compound  space group  system  theory  remark  result  measured
Pt4Ni  I4/mmm  -  LDA  doubtful  spin polarisation near the Fermi level -6.01 %  -
Cs₂KTiF₆  Fm3̄m  -  r²SCAN  -  spin polarisation near the Fermi level 100 %; largest spin moment on one atom 0.904 μB  -
TiVO3  Pm-3m  -  GGA-PBEsol  not the ground state  spin polarisation near the Fermi level 55.50 %  -
CoMn  P4/mmm  -  HSE  -  spin polarisation near the Fermi level 5.79 %; largest spin moment on one atom 4.410 μB  -
manganese silicon nitride  P6₃/mmc  using the MnCN₂ cell parameters  rMS-RPBEl  doubtful  spin polarisation near the Fermi level 25.31 %  -
TiCuAgF₈  P3m1  at 8 gigapascals  GGA-PBEsol  -  spin polarisation near the Fermi level -11.02 %  -
V9O17  P-1  +1.5% biaxial strain in the (001) plane, other dimensions held  LDA  -  spin polarisation near the Fermi level 71.39 %  -
MnRu₅Si₄  P4/mmm  -  r2SCAN+rVV10  not the ground state; doubtful  spin polarisation near the Fermi level 55.20 %  -
Ti2WPt3  P3m1  at 3 GPa  GGA-PBEsol  -  spin polarisation near the Fermi level -0.14 %; largest spin moment on one atom 0.202 μB  -
Cs2NaTiCl6  Fm-3m  at 6 GPa  SOGGA11  -  spin polarisation near the Fermi level 100 %; largest spin moment on one atom 0.861 μB  -
NaAc₂FeSe₆  Fm3̄m  -  HSE  doubtful  spin polarisation near the Fermi level 23.84 %  -
TiMnAs  P6̄2m  ferromagnetic alignment  AM05  -  spin polarisation near the Fermi level 6.29 %; largest spin moment on one atom 0.461 μB  -
USb2  P4/nmm  -  r²SCAN  not the ground state; doubtful: differences from other cells or methods may come from unequal k-meshes, smearings or other settings  spin polarisation near the Fermi level 41.44 %  -
Ni₃Fe  Pmmn  -1% equibiaxial strain in (001)  GAM  -  spin polarisation near the Fermi level -67.24 %; largest spin moment on one atom 2.946 μB  unstrained Ni3Fe (phase not stated): ordered moment = 2.97 μB (for Fe, ordered alloy, order about 0.9 assumed, neutron diffraction)
Rb₃OsO₄  I4/mmm  -  GGA-PBEsol  -  spin polarisation near the Fermi level 99.15 %; largest spin moment on one atom 0.604 μB  -
FeCo₄Pt₈  C2/m  at 8 gigapascals  GGA-PBEsol  -  spin polarisation near the Fermi level -34.30 %; largest spin moment on one atom 2.984 μB  -
Zr2ReTe6  C2/m  -  LDA  doubtful  spin polarisation near the Fermi level 2.61 %; largest spin moment on one atom 0.268 μB  -
MnAs2Se2  P-3m1  -  vdW-DF-cx  doubtful  spin polarisation near the Fermi level -22.29 %  -
CrAs₂Se₆  R3  -  LDA  doubtful: the average over energy may be far from the value at the Fermi level itself, and can even change the other way  spin polarisation near the Fermi level 67.43 %  -
La2Ni3MnPb4  P-4m2  -  HSE  not the ground state; doubtful  spin polarisation near the Fermi level -0.36 %  -
Lu₂IrCo  P4/mmm  using the Sc₂IrCo cell parameters  WC  doubtful  spin polarisation near the Fermi level 23.30 %; largest spin moment on one atom 0.373 μB  -
Al4Co5  I4/mmm  on the lattice of Fe4Co5  HSE  doubtful  spin polarisation near the Fermi level 41.94 %  -
ordered VS₀.₅Se₁.₅  Pmn2₁  +3% equibiaxial strain in (001)  rev-vdW-DF2  -  spin polarisation near the Fermi level 18.47 %; largest spin moment on one atom 0.806 μB; energy relative to the unstrained cell 13.12 meV/atom; mean in-plane stress, positive in tension 3.540 GPa  -
AgNi₂VS₄  P4̄2m  (001) in-plane biaxial strain of +2%, no out-of-plane cell relaxation  GGA-PBEsol  -  spin polarisation near the Fermi level -45.89 %; largest spin moment on one atom 0.499 μB; magnetocrystalline anisotropy (positive for an easy axis) 0.017 meV/atom; magnetocrystalline anisotropy per volume (positive for an easy axis) 0.135 MJ/m³; orbital moment of the most magnetic element 0.058 μB; energy relative to the unstrained cell 5.539 meV/atom  -